First-principles data

molybdenum (Mo) (space group Im-3m, No. 229), vacancy-trapped argon, Ar next to 14 Mo by RPBE on rescaled r²SCAN geometries (remark: not checked against measurements) → binding energy E_b between the vacancy and the Ar interstitial (zero-point vibrations omitted, positive if binding is favourable) 7.23 eV, E_b(Ar–vacancy) for interstitial Ar (positive = bound, incl. r²SCAN ZPE) 7.27 eV